1. atomistic model 3 of SiO$_2$ on the (001) surface of silicon, Si atom (bonded to 3 Si at 2.35 to 2.50 Å; 2.1 Å from the defect's centre; 3.7 Å into the Si from the interface) at a Si vacancy (charge 0; 4.8 Å into the Si from the interface) in a stack: HSE06 ΔSCF (remark: atoms' shifts narrowly missed their lab check; one small model of the interface; the frozen core made Si's shifts 12% too large in test molecules) BE(Si 2p) − mean BE(Si 2p inside defect-free Si) 0.25 eV
2. Si, S$_{\mathrm{Si}}$–Zn$_{\mathrm{Si}}$ complex, charge 0, atom: Si with 1 S at 2.34 Å and 3 Si at 2.35 to 2.37 Å, 2.3 Å from the defect: HSE06 ΔSCF on r2SCAN geometries (remark: such values missed their lab check; one k-point can split like atoms by about 0.3 eV; the frozen core may make Si's shifts 10 to 20% too large) Si 2p BE shift vs. pristine crystal 1.10 eV